NiCp2 adsorbed on β-Si3N4(0001) with 6.0 NH2 and 6.0 NH per nm² (molecular adsorption, coverage 0.67 nm⁻²) was studied in r2SCAN+rVV10, where its shortest non-bonded adsorbate Ni to surface H distance equals 3.18 Å and its largest change in d(Ni–C) from the free to the adsorbed molecule equals 0.019 Å.